substrate-free Hf₀.₅Zr₀.₅O₂ film with a thickness of 6 cation layers, cut parallel to the (001) plane of the polar Pca21 crystal, polar axis c, Hf and Zr in alternate planes, 1×2 cell, with 2 × (OH⁻ added on the positive face and H⁺ added on the negative face), doped with 2 Y for Hf and 1 O vacancy per 53 Å² cell, dopants in the middle layers by r²SCAN+rVV10 (remark: not checked against measurements; the doped film is only metastable; includes a lasting rearrangement of the host) -> mean effective coordination number of Y 5.95, mean bond length of Y 2.240 Å, mean Bader charge of Y 2.23 e, shortest distance from Y to Y 3.53 Å, shortest distance from Y to O vacancy 4.10 Å, mean change in the bond vectors far from the dopants 0.13 Å